- Rb3TaO3(O2) (P21/c), (100) surface: DFT (r2SCAN) ionization potential 4.0 eV
- hollandite TiO2 (I4/m): r²SCAN+U calculated bandgap energy 3.1 eV; vs expt.: TiO2 (phase not stated): band gap = 3.2 eV
- Ba3LaZr2Ti2N8 (Pm): r²SCAN+rVV10 difference in %R between polarizations (λ = 1550 nm) 52 points
- Rb3KLi2Y2(O2)F10 (C2/c), (111) face: r²SCAN+rVV10 γ_surf 0.4 J/m^2
- CoNi2Ga2Ge (Amm2): DFT (r2SCAN) energy above the convex hull of competing phases 15 meV/atom, electronic density of states at the Fermi level N(E_F) 0.31 per eV per atom
- Cu2ZnGaTe4 (I-42m), spin-orbit: if heavy: Ziman's formula (on r²SCAN's electron-phonon coupling, with PBEsol's spin-orbit correction) (1/ρ)(dρ/dT) of the phonon-limited resistivity at 300 K in r2SCAN with any SOC correction 0.350 % per K
- BaAgCuGeTe4 (P31): DFT (r2SCAN) ρ_calc 5.68 g/cc, energy above the convex hull of competing phases 26 meV/atom, atomization energy per atom 3.33 eV per atom
- C12H11BNF3 (P1): r²SCAN+rVV10 ρ_calc 1.42 g/cc, energy above the convex hull of competing phases 439 meV/atom, atomization energy per atom 4.90 eV per atom
- La2Ni2O7 (Fd-3m): r²SCAN+U atomic volume 12 Å³/atom
- GeSiHI (P3m1), donors: 10, acceptors: 10, bias: 0.3: HSE06 with spin-orbit coupling, on the junction's k-mesh calculated bandgap of the junction crystal including SOC 1.12 eV
- FeRu3Si4 (R3): DFT (r2SCAN) (remark: the magnetic order is undecided) maximum atomic magnetic moment μ_max 0.59 μB, μ_0M_s 0.01 T, ferromagnetic stabilization energy relative to the lowest competing magnetic order 1 meV per magnetic atom
- stannite-type Cu2ZnSiTe4, temperature: 300: Boltzmann equation in r²SCAN average lattice thermal conductivity at 300 K from the Boltzmann transport equation with r2SCAN 8.61 W/mK, smallest eigenvalue of the κ_L tensor at 300 K (r2SCAN-BTE) 7.33 W/mK, ratio of largest to smallest principal lattice thermal conductivity at 300 K from the phonon Boltzmann equation at the r²SCAN level 1.26, mean relative phonon linewidth at 300 K (BTE, r2SCAN) 1.01 %, Wigner coherence term as a fraction of the total lattice thermal conductivity at 300 K (r2SCAN, Boltzmann transport) 1.04 %
- ZrWRe2N6 (Cmcm), temperature: 300: Boltzmann equation in r²SCAN average lattice thermal conductivity at 300 K (r2SCAN) 30.9 W/mK, smallest eigenvalue of the κ_L tensor at 300 K (r2SCAN-BTE) 10.46 W/mK, ratio of largest to smallest principal lattice thermal conductivity at 300 K from the phonon Boltzmann equation at the r²SCAN level 4.09, mean relative phonon linewidth at 300 K (BTE, r2SCAN) 0.37 %, Wigner coherence term as a fraction of the total lattice thermal conductivity at 300 K (r2SCAN, Boltzmann transport) 0.57 %
- Ag3Cu3Cd3Sb4S12 (R3): DFT (r2SCAN) total magnetic moment per atom 0.0 Bohr magnetons per atom
- CsCuO2 (R-3): r²SCAN+U ρ_calc 4.68 g/cc
- RaSrCu4O8 (Cmmm), temperature: 300: DFT (r2SCAN) c-axis phonon thermal conductivity κ_ph at T = 300 K (Boltzmann transport equation, r²SCAN meta-GGA) 2.51 W/mK
- Cd2ZnI6 (P-31m): DFT (r2SCAN) atomic volume 37 Å³/atom
- SrYHf2N4 (Imma), (110) surface: DFT (r2SCAN) vacuum work function 1.4 eV
- BiSb2Te (R3m): r²SCAN+rVV10 transport spin polarisation P_t (negative for minority spin) 0.00 %, Fermi velocity (RMS average) 12.26 10⁵ m/s, smallest principal plasma frequency 8.70 eV, ρλ 8.2 10⁻¹⁶ Ω m², product of bulk resistivity and mean free path along the most favourable axis 8.0 10⁻¹⁶ Ω m², ρ_0λ along the worst transport axis 8.4 10⁻¹⁶ Ω m²
- NaNbSiO5 (P21/c): DFT (r2SCAN) atomic volume 12 Å³/atom
- LiCa2SbO (P4/mmm): HSE06 with spin-orbit coupling where it matters, over all directions electron effective mass 0.20 m_0
- Hf3V (P63/mmc): DFT-PBEsol calculated bandgap energy 0.0 eV
- MnNi6Cu (Fm-3m): DFT (r2SCAN) atomic volume 11 Å³/atom
- TiSnO4 (Cmmm): DFT (r2SCAN) ρ_calc 5.67 g/cc, energy above the convex hull of competing phases 25 meV/atom, atomization energy per atom 5.79 eV per atom